## Ga2GeO6Si (space group P31m), pressure: 12 GPa
TPSS results
cell volume per atom: 11.4 Å³ per atom

## Zr3Nb2Pt (space group Cmmm)
SevenNet-l3i5 (machine-learned potential) results
formation energy per atom: -0.26 eV atom⁻¹

## PRhTi (space group Pnma), using the ZrRhP cell parameters
r2SCAN results
average nearest-neighbor distance: 2.504 angstrom
average distance from the Ti site to its 15 nearest neighbors: 2.988 angstrom

## PdSe4Sn (space group P21/c)
rVV10 results
softest optical mode frequency at q = 0 (negative if unstable): 30.51 cm-1

## Ba2GaInO5 (space group Cm)
r2SCAN results
reciprocal of the direction-averaged inverse hole effective mass: 3.282 m_0

## BeSe2 (space group Pnnm), pressure: 4 GPa
PET-MAD-S 1.6 (machine-learned potential) results
cell volume per atom: 16.9 Å³ per atom

## BiCs6SbSe6 (space group R3m)
PBEsol results
reciprocal of the direction-averaged inverse hole effective mass: 1.725 m_0
Hill shear modulus: 5.41 GPa
Young's modulus (Voigt–Reuss–Hill average): 14.06 GPa
second-order elastic constant C11: 15.71 GPa
second-order elastic constant C12: 4.91 GPa

## Pd2Si (space group P-62m), +2% biaxial strain in the (10-10) plane, other dimensions held
r2SCAN results
average nearest-neighbor distance: 2.479 angstrom
shortest center-to-vertex distance in the Si coordination polyhedron: 2.427 angstrom
longest Si–neighbour distance in the first coordination sphere: 2.752 angstrom

## Co4CuSe8 (space group F-43m), +0.5% equibiaxial strain in (111)
LDA results
N(E) within ~0.4 eV of E_F: 0.647 states/eV per atom

## Cu3PtTi4 (space group Pmm2)
PET-OMat-S (machine-learned potential) results
B_0: 135 GPa

## SrCoHgGa2 (space group P4/mmm)
LDA results
cell volume per atom: 20.3 Å³ per atom

## Ba2InO6W (space group Fm-3m)
PBEsol results
B_0: 160 GPa

## Cu2NiRu5 (space group R-3m)
MACE-MPA-0 (machine-learned potential) results
softest optical mode frequency at q = 0 (negative if unstable): 54.84 cm-1

## Li2HgGeS2Se2 (space group Fmm2)
LDA results
conduction-band effective mass: 0.16 m_0

## H2ILi (space group P21/m)
HSE06+D3(BJ) results
computed band gap E_g: 5.78 eV

## HfN5Sc5 (space group C2/m), pressure: 9 GPa
r2SCAN+SOC results
N(E) within ~0.4 eV of E_F: 0.265 states/eV per atom

## Ge2Si7Sn3 (space group P3m1), +2% equibiaxial strain in (11-20)
r2SCAN+SOC results
strain energy: 9.761 meV atom⁻¹
half-trace of the in-plane stress tensor (compression negative): 3.174 GPa

## MgNi2O3 (space group C2/m)
MACE-MPA-0 (machine-learned potential) results
polycrystalline shear wave velocity: 4.375 km s⁻¹
Debye temperature from elastic constants: 678.6 K

## Mo3S6Se2W (space group Imm2)
r2SCAN+rVV10 results
cell volume per atom: 18.8 Å³ per atom

## O3SiZn ilmenite, +2.4% uniaxial strain parallel to [0001]
r2SCAN results
conduction-band effective mass: 0.36 m_0

## CdO7Si2Sn (space group C2)
QSGW results
photon energy at which the absorption coefficient reaches 10 μm⁻¹: 8.046 eV
589 nm reflectivity: 5.686 %
real refractive index (589 nm): 1.626
k (589 nm): 0.000
real refractive index (193 nm): 1.772
k (193 nm): 0.000

## C4H9NO2Se (space group P-1)
HSE06+D3(BJ) results
computed E_g (direct): 5.213 eV
reciprocal of the direction-averaged inverse hole effective mass: 2.535 m_0

## KNdO2 (space group R-3m)
HSE06 results
computed band gap E_g: 0.00 eV

## As2Cd2Sr (space group P-3m1), +1.6% uniaxial strain parallel to [0001]
SevenNet-0 (machine-learned potential) results
remark: without LO-TO splitting
maximum zone-center phonon frequency (no LO-TO splitting): 151 cm-1